Computed values

- (101) surface of α-cristobalite SiO2 with 4.9 Q³ silanols/nm², band of the umbrella of CH3 bonded to Al (3 modes per cell) at the reacting site after the step O-SiMe3* + [AlMe2(OiPr)]2 → O-Al2Me3(OiPr)2* + SiMe4 (earlier: SiMe3(NMe2) binds at O-H and loses NMe2 as HNMe2), 1.6 nm² surface cell: rev-vdW-DF2 (remark: such values missed their lab check in r2SCAN+rVV10; the product may have lower forms) harmonic freq. (intensity-weighted avg.) 1180 cm⁻¹
- clean GaAs(110) surface, surface Ga atom (bonded to 3 As, and to C of the adsorbate; 0.3 Å below the adsorbate-free surface's top heavy atom) beside intact adsorbed MgCp2, adsorbed at a surface density of 0.74 × 10¹⁴ per cm²: r²SCAN ΔSCF on r²SCAN+rVV10 geometries (remark: its lab check passed, but had no case like this; partly dissociated, with a bond stretched by over 18%; its calibration, in a metal, may not carry over) BE(Ga 2p3/2) relative to E_vac of the surface prior to adsorption (single-line experimental calibration) 1121.75 eV
- the reaction SiClN(CH3)2* → N(CH3)2* + SiCl* on Si-terminated HfSi(210) (axes b < c < a): harmonic transition-state theory on optB88-vdW//rev-vdW-DF2 (remark: the same calculation in rev-vdW-DF2 missed its lab check on barriers) log10(k_f/s⁻¹) at 200 °C 5.1, log10(k_f/s⁻¹) at 300 °C 6.6, log10(k_f/s⁻¹) at 400 °C 7.7, base-10 logarithm of the per-site reverse rate constant in s⁻¹ at 300 °C and unit coverages 8.6
- amorphous In-Ga-Zn-O (In:Ga:Zn = 1:1:4), Zn atom (bonded to 4 O; 3.78 Å from the defect) at an O vacancy with one H 3.4 Å away (charge -1; as H on metal; the missing O was bonded to 1 Ga and 2 Zn; the metals nearest to the vacant site are Zn at 1.6 Å, Zn at 1.7 Å, Zn at 2.1 Å, Zn at 2.2 Å and Zn at 3.3 Å): r2SCAN (remark: such values missed their lab check; a learned potential made the glass; it may ionize in a larger cell; metals trap two of the electrons, and in HSE06 such forms are almost never as stable as charge +1; includes a lasting rearrangement of the glass) ⁶⁷Zn quadrupole coupling constant (C_Q) -21.7 MHz, electric field gradient asymmetry parameter 0.58
- amorphous LaAlO3, one H2O molecule, at one cell's lowest site, centred 2.41 Å from the nearest atom of the undisturbed glass, closest contact H to O 1.53 Å, at rest: r²SCAN+rVV10 (remark: a learned potential made the glass; for the intact gas, which may also react with the glass) guest harm. vib. freq. (7th highest, glass fixed) 320 cm⁻¹, guest harm. vib. freq. (8th highest, glass fixed) 290 cm⁻¹, guest harm. vib. freq. (9th highest, glass fixed) 210 cm⁻¹
- surface reaction Co(tmeda)Cl2(a) + Al(a) → Co(tmeda)Cl(a) + AlCl(a) on a Co(0001) slab, tmeda: tetramethylethylenediamine: rev-vdW-DF2 (remark: this method puts whole depositions too far uphill; a bond is so stretched that an adsorbate may be little more than its pieces; a pose with a barely broken bond is lower) ΔE_rxn (species adsorbed separately) -0.50 eV
- Ag substituting for Cu at the (112)[1-10] symmetric tilt grain boundary in θ-CuAl2, one solute atom per 0.83 nm²: RPBE (remark: not checked against measurements; the fracture surfaces are metastable) free-surface minus interface segregation energy per solute atom (Rice-Wang, negative = embrittling), with the most stable site on either fracture surface -0.32 eV
- isolated Al2O3(001) slab of 4 cation layers built from the θ phase (C2/m), Miller indices referred to a 11.8 × 2.9 × 5.6 Å cell, clean surface: r²SCAN+rVV10 (remark: not checked against measurements; it may have no barrier to the lower form; only metastable) interlayer separation Δz between cation planes 1 and 2 (plane 1 on the higher-vacuum-level side) 2.640 Å, interlayer separation Δz between cation planes 2 and 3 (plane 1 on the higher-vacuum-level side) 2.890 Å, interlayer separation Δz between cation planes 3 and 4 (plane 1 on the higher-vacuum-level side) 2.712 Å